formula & system & theory & remark & lower end of the Ru–Ru bond-length range [Å] & Ru-Ru bond length (max) [Å] & interatomic distance of the Ru-N bond (substrate to adsorbate) [Å] \\
\hline
Ru(0001)-(2×2) with 0.25 ML of O in hcp sites & surface Ru atom (bonded to 9 Ru, and to N of the adsorbate; 1.2 Å below the adsorbate-free surface's top heavy atom; one of 2 alike) beside intact adsorbed 1,3-dimethylimidazol-2-ylidene, coverage 0.99 × 10¹⁴ cm⁻² & r2SCAN+rVV10 & a bond of the surface opens & 2.55 & 2.84 & 2.15 \\